Within r²SCAN, lanthanum dialuminide in Fd$\bar{3}$m (using the EuAl$_{2}$ cell parameters) is found to have a near-Fermi-level density of states (DOS, window half-width ≈ 0.2 eV) of 0.550 states/eV per atom.